formula & case & theory & remark & result \\
\hline
dried amorphous SiO2, with strained, exposed Si and 1.4 free OH per nm² & reaction SiMe3(NMe2) → SiMe3* + NMe2* (opening one of the surface's Si-O bonds; SiMe3(NMe2) = (dimethylamino)trimethylsilane), 1.45 nm² cell & optB88-vdW//r²SCAN+rVV10 & r2SCAN+rVV10 missed its lab check on barriers; a lower path may exist; an unconfirmed saddle; one patch of a glass that a learned potential made; the slab has a lower form & activation barrier relative to the adsorbed state 0.92 eV; energy of the transition state with respect to the separated reactants -1.03 eV \\
Si(111) whose top-layer Si atoms each carry one H & etch step (*Si)3SiF + HF(g) → (*Si)2SiF2 + *SiH (HF breaking the Si-Si back bond), surface unit cell of 1.15 nm² & rev-vdW-DF2//r²SCAN+rVV10 & r2SCAN+rVV10 missed its lab check on barriers & E_a from the adsorbed state 1.75 eV; E_TS − E_separated reactants 1.48 eV; activation energy of the reverse reaction 1.99 eV \\
Si0.5Ge0.5(100)-(2×1) with one H per dimer atom & etch step (*Ge)2GeF2 + HF(g) + H2O(g) → (*Ge)GeF3 + *GeH + H2O(g) (HF breaking the Ge-Ge back bond, with H2O as the proton's relay; once the site has reacted with 1 HF), surface unit cell of 1.22 nm² & rev-vdW-DF2//r²SCAN+rVV10 & r2SCAN+rVV10 missed its lab check on barriers; one random arrangement of the alloy & E_a from the adsorbed state 1.65 eV; E_TS − E_separated reactants 0.72 eV; E_TS − E_products(ads) 1.05 eV \\